DFT results

Sr2SiO4 (space group I4/mmm, #139)
functional: DFT (PBEsol)
remark: doubtful
directional harmonic mean hole mass ⟨1/mh*⟩⁻¹: 1.146 m₀

ordered CdSe0.75Te0.25 (space group Cm, #8)
functional: DFT (PBEsol)
directional harmonic mean hole mass ⟨1/mh*⟩⁻¹: 0.137 m₀